DFT results

Crystal  Symmetry  Case  Theory  Result
tetragonal MnFe$_{2}$MgN  P4/mmm  biaxial ε$_{∥}$ = +1%, (001) plane  DFT-HSE06  electronic density of states near the Fermi level (within about 0.2 eV) 0.265 states/eV per atom; spin polarization near E$_{F}$ -76.22 %; max. atomic spin moment m$_{s}$ 3.119 μ_B
trigonal La$_{6}$Co$_{2}$Pt  P-31m  -  SOGGA  electronic density of states near the Fermi level (within about 0.2 eV) 1.000 states/eV per atom
orthorhombic ZrSi$_{3}$O$_{8}$  Cmmm  -  GW (G0W0 from r2SCAN)  calculated minimum direct energy gap 5.335 eV
monoclinic ordered MgZnSi$_{0.5}$Ge$_{0.5}$O$_{4}$  Cm  at p = 16 GPa  DFT-PBEsol  electron effective mass 0.33 m_e